{"compound": "amorphous In-Ga-Zn oxide (In:Ga:Zn = 2:1:1)", "system": "In atom (bonded to 5 O; 3.64 Å from the defect) at interstitial H (charge +1; as a hydroxyl; nearest metals Zn at 2.5 Å, Ga at 2.5 Å, In at 2.6 Å, Ga at 2.7 Å and In at 2.8 Å)", "method": "r2SCAN meta-GGA", "remark": "such values missed their lab check, which had only other elements; a learned potential made the glass", "QCC C_Q for In-115 [MHz]": -185, "quadrupole asymmetry parameter η": 0.47}
{"compound": "Zn-Hf co-doped wurtzite GaN with 4.17% Zn and 4.17% Hf on the cation sites", "system": "stress-free, Ga₄₄Zn₂Hf₂N₄₈ SQS supercell, one configuration, monodomain", "method": "r2SCAN+rVV10", "remark": "this method missed its lab check", "d33 piezoelectric coefficient [pm/V]": 3.3, "d31 piezoelectric coefficient [pm/V]": -1.6, "d15 piezoelectric coefficient [pm/V]": -3.3, "effective d33,f of a film clamped by its substrate, along c [pm/V]": 2.38}
{"compound": "the gas-phase reaction Si(CH3)3(N(CH3)2) + Si(OH)(CH3)(OSiH3)2 → Si(CH3)(OSiH3)2(OSi(CH3)3) + HN(CH3)2", "system": "second reactant: a molecular model of a silanol beside a methyl; surface modeled: a low-k organosilicate", "method": "ωB97X-D3(BJ)", "Δ_rS(298 K, 1 bar) [J/(mol K)]": -29.8, "zero-point energy difference (products minus reactants) [kJ mol⁻¹]": 5.6}
{"compound": "sphalerite ZnSe", "system": "Sb substitutional on Zn, at the chemical-potential limit giving the lowest formation energy, Δμ(Sb) = 0 eV, Δμ(Zn) = -1.23 eV (elemental references)", "method": "r2SCAN with HSE06 band edges", "remark": "the defect may not keep this charge in a larger cell; an unsure finite-size correction; not checked against measurements", "formation energy in the +3 charge state with the Fermi level at the valence band maximum [eV]": 0.24}
{"compound": "bare Mo(110) slab", "system": "surface Mo atom (bonded to 10 Mo, and to C of the adsorbate; level with the adsorbate-free surface's top heavy atom; one of 2 alike) beside intact adsorbed benzene, θ = 0.89 nm⁻²", "method": "r2SCAN+rVV10", "d_min(Mo–Mo) [Å]": 2.65, "Mo-Mo bond length (max) [Å]": 3.16, "d(Mo–C_ads) [Å]": 2.47}
{"compound": "praseodymium-doped HfO₂, monoclinic P21/c polymorph, 6.25% cation-site substitution, 1.56% of O sites vacant as compensation", "system": "stress-free, Hf₃₀Pr₂O₆₃ SQS supercell, one configuration", "method": "DFT-LDA", "remark": "not checked against measurements", "⟨ε_∞⟩": 4.96}
{"compound": "amorphous InGaZnO4 of low density (5.24 g/cm³)", "system": "O atom (bonded to 2 In and 2 Zn; 3.93 Å from the defect) at an O vacancy holding one H (charge +1; as H on metal; the missing O was bonded to 1 In, 2 Ga and 1 Zn; nearest metals Ga at 2.0 Å, Ga at 2.0 Å, Zn at 2.1 Å, In at 2.4 Å and Zn at 3.7 Å)", "method": "r2SCAN meta-GGA", "remark": "not checked against measurements; a learned potential made the glass; the structure isn't a minimum in HSE06; without the cell's charged background, about 0.2 eV higher per unit of positive charge; with the core hole its sign may differ", "O 1s BE shift (initial state only) vs. mean O BE of the defect-free film [eV]": -0.27, "change in the atom's initial-state O 1s binding energy on introducing the defect [eV]": 0.04}
{"compound": "dissociative electron capture by gaseous AlCl₃(CO) to form atomic chlorine and AlCl₂(CO)⁻ (a loose cluster of fragments)", "method": "B2GP-PLYP-D3(BJ)//ωB97X-D3(BJ)", "remark": "not checked against measurements", "0 K thermochemical threshold energy [eV]": 3.05}
{"compound": "hexafluorobutadiene adsorbed on Si0.5Ge0.5(100)-(2×1), with one H on each dimer atom", "system": "coverage 0.82 per nm², reacted: 1 of its C on 1 Ge, 1 of its C on 1 Si, inserted into a surface bond, and in the surface 1 Ge-Si bond opened", "method": "ωB97M-V//r2SCAN+rVV10", "remark": "not checked against measurements; one random arrangement of the alloy; other products may be lower", "energy of reactive adsorption from the gas phase, negative for exothermic adsorption [eV]": -1.18}
{"compound": "silicon at the Σ5 (310)[001] symmetric tilt grain boundary in fcc rhodium", "system": "solute concentration at the boundary of 1 atom/0.91 nm²", "method": "r2SCAN meta-GGA", "remark": "this method missed its lab check", "E_seg,min (from a bulk Rh substitutional site, negative if bound) [eV]": -0.68}
{"compound": "4H-SiC", "space_group": "P63mc", "system": "F on C's site next to P on Si's site, in its lowest form at each charge", "method": "DD-r2SCAN", "remark": "not checked against measurements", "relaxation volume ΔV_rel of the 0 charge state [Å³]": 5.6, "slope of the defect formation energy versus biaxial strain in the (001) plane (tensile positive) for charge state 0 [meV/%]": 30, "lowest slope of formation energy vs. tensile strain among defect orientations, uniaxial stress along [100], charge 0 [meV/%]": -75, "rate of change of the formation energy with uniaxial-stress tensile strain along [100], q = 0, highest value over orientations [meV/%]": 160}
{"compound": "gaseous AgCl(PH3)", "system": "name: chloro(phosphine)silver", "method": "binary-encounter-Bethe (BEB) theory on Hartree-Fock orbitals with an ωB97M-V threshold", "remark": "not checked against measurements; Hartree-Fock's electronic state may differ from DFT's", "total electron impact ionisation cross-section at 70 eV [Å²]": 12.9, "total electron impact ionisation cross-section at 100 eV [Å²]": 12.5, "total electron impact ionisation cross-section at 200 eV [Å²]": 9.97, "total electron impact ionisation cross-section at 500 eV [Å²]": 5.92, "total electron impact ionisation cross-section at 1000 eV [Å²]": 3.61}
{"compound": "reaction Sc(cyclo[CCHCHCHCH])* → Sc* + cyclo[CCHCHCHCH]* on Al/Sc-terminated Al3Sc(111) precovered with 10.3 N per nm²", "system": "periodic surface cell of 1.16 square nanometres", "method": "rev-vdW-DF2", "remark": "this method missed its lab check on clean surfaces' barriers; the surface itself rearranges; the barrier may be far too high, as the path may not begin at the reactant's lowest pose; the saddle has no imaginary mode on a rigid slab; the layer rearranges into a higher form than its reference, and a lower one may exist; may include a further rebuilding of the surface", "activation barrier for the back reaction starting from separately adsorbed products [eV]": 1.40}
{"compound": "isolated neutral Mn–Rb atom pair", "system": "different orbitals for different spins, lowest state found", "method": "scalar-relativistic ωB97M-V", "remark": "unlike r2SCAN's", "net number of unpaired spins at a separation of 0.35 Å": 2, "net number of unpaired spins at a separation of 1.4 Å": 2, "net number of unpaired spins at a separation of 3 Å": 6}
{"compound": "SiHN(C(CH₃)(NCH(CH₃)₂))(CH(CH₃)₂) surface species on (111)-oriented, Ni/Si-terminated NiSi", "method": "optB88-vdW//rev-vdW-DF2", "remark": "the same calculation in rev-vdW-DF2 missed its lab check; the surface itself rearranges", "formation energy with CH₄(g), NH₃(g), SiH₄(g) and H₂(g) as reference species [eV]": 4.29}
{"compound": "the reaction Al(CH3CH(CH2)CH3)(EtCp)* → Al(EtCp)* + CH3CH(CH2)CH3* on Al/Co-terminated CoAl(110)", "method": "r2SCAN+rVV10//rev-vdW-DF2", "remark": "this method puts whole depositions too far uphill; the program warned about an electronic state; the slab's lower magnetic state isn't used", "reaction energy with each species adsorbed separately [eV]": 0.21}
{"compound": "2H-WSe₂", "system": "Rh substitutional on W", "method": "DD-RSH-CAM", "remark": "less sure for a partly filled d or f shell", "(0/+1) level relative to the valence band maximum [eV]": 0.49, "(0/+1) level's depth below the conduction band minimum [eV]": 1.02, "(-1/0) level relative to the valence band maximum [eV]": 0.79, "(-1/0) level's depth below the conduction band minimum [eV]": 0.72}
{"compound": "surface reaction cyclo[CH(SiH₂)CHCHCHCH]* → (C5H5)* + SiH₂* over the Si-terminated (10-12) plane of TaSi₂", "method": "optB88-vdW//rev-vdW-DF2", "remark": "the same calculation in rev-vdW-DF2 missed its lab check", "activation barrier relative to the adsorbed reactant [eV]": 1.01}
{"compound": "wurtzite CdSe", "space_group": "P6₃mc, No. 186", "system": "In substitutional on Cd, at the chemical-potential limit giving the lowest formation energy, Δμ(In) = 0 eV, Δμ(Cd) = -0.14 eV (elemental references)", "method": "r2SCAN+rVV10 with HSE06 band edges", "remark": "not checked against measurements", "formation energy in the +1 charge state with the Fermi level at the valence band maximum [eV]": -1.25, "formation energy (E_F = E_g/2) [eV]": -0.46}
{"compound": "hydrolytic cleavage of the Si-O bond in aqueous Si(CH₃)₂(OH)-OSiH₃ (a cluster representing a low-k OSG dielectric)", "system": "associative reaction in pure water with 3 more waters included explicitly", "method": "r2SCAN-D4/SMD//B3LYP-D4", "remark": "this method missed its lab check", "Gibbs free energy barrier at 25 °C (largest rise from the reactants or any preceding minimum) [kJ mol⁻¹]": 114.7, "per-bond log10 TST rate (rate in s⁻¹) in water alone at T = 25 °C": -7.3}
{"compound": "LaF3(0001)", "system": "ligand transfer F* + SiCl4 → Cl* + SiFCl3, which hands Cl to a top La atom (originally bonded to 9 F), 1.33 nm² cell", "method": "r2SCAN+rVV10", "remark": "this method missed its lab check on barriers; other bonds change too", "activation energy E_a, referenced to the adsorbed state [eV]": 0.37, "apparent activation barrier relative to the separated reactants [eV]": -0.26, "E_a,rev (from the adsorbed products) [eV]": 1.09, "overall activation barrier including product desorption (maximum energy increase from any state to a subsequent one) [eV]": 0.65}
{"compound": "Ag at the Cu/TiN coincidence phase boundary with (111) planes facing each other and N-terminated TiN", "system": "interfacial solute density of one atom per 0.66 nm², 4:3 surface cells in coincidence at 30°, TiN side strained by -2.4% and -2.4%", "method": "r2SCAN meta-GGA", "remark": "not checked against measurements; an idealized interface, with no sites tried inside the TiN", "E_seg,min (from a bulk Cu substitutional site, negative if bound) [eV]": -0.01}
{"compound": "α-Al2O3", "space_group": "R-3c", "system": "N on O's site next to a vacancy of O, charge +1, C1 symmetry, local vibrational mode: the only one", "method": "r2SCAN meta-GGA", "remark": "its lab check passed, but had no case like this", "mode frequency (harmonic) [cm-1]": 934, "harmonic LVM frequency (defect nitrogen as ¹⁵N instead of ¹⁴N) [cm-1]": 912}
{"compound": "single Na atom on freestanding pristine monolayer 1H-MoSe₂", "system": "relaxed adsorption geometry", "method": "r2SCAN+rVV10", "net Bader charge of Na [e]": 0.90, "minimum Na–Se distance [Å]": 2.86}